First-principles data

Within HSE, CuHgSe₂ (space group P3m1) is found to have a density of states within about 0.2 eV of the Fermi level of 0.473 states/eV per atom.
IrPdGe₂ (space group Pmc2₁) was studied in r²SCAN, where its density of states within about 0.2 eV of the Fermi level equals 0.167 states/eV per atom.